Simulation summary

| Crystal | Symmetry | Case | Theory | Remark | Surface energy γ [J m⁻²] |
|---|---|---|---|---|---|
| HfTa5W6 | Immm | (001) surface, 6.8 Å film | GAM | doubtful: it includes the strain energy of another functional's geometry | 3.6 |
| monoclinic Ir<sub>2</sub>Al<sub>8</sub>Ge(010) surface | C2/m, #12 | 21.4 Å thick layer | SCAN+rVV10 | doubtful: it includes the strain energy of another functional's geometry | 1.6 |
| trigonal Y<sub>3</sub>AsS<sub>2</sub>(11-20) surface | P-3m1, #164 | 3.9 Å thick layer | DFT-PBEsol | - | 1.2 |
| tetragonal Y<sub>3</sub>PdZn<sub>2</sub>(110) surface | P4/mmm, #123 | 7.5 Å thick layer | SG4 | doubtful: it includes the strain energy of another functional's geometry | 1.3 |
| trigonal ordered Sr<sub>0.25</sub>Ca<sub>0.75</sub>Cu(11-20) surface | P3m1, #156 | 8.3 Å thick layer | DFT-PBEsol | - | 0.8 |
| orthorhombic CrSbS<sub>3</sub>(001) surface | Pnma, #62 | 12.5 Å thick layer | DFT-PBEsol | - | 0.2 |
| tetragonal ZrPt<sub>2</sub>Si<sub>2</sub>(100) surface | P4/nmm, #129 | 5.8 Å thick layer | r2SCAN+SOC | doubtful: it includes the strain energy of another functional's geometry | 1.9 |
| MgZn2-type CaCd<sub>2</sub>(10-10) surface | - | 5.1 Å thick layer | DFT-r2SCAN | - | 0.7 |